ZrSiN₂ in P4/mmm, No. 123 was studied in PET-MAD-S 1.6 (machine-learned potential), where its bulk modulus K equals 199 GPa.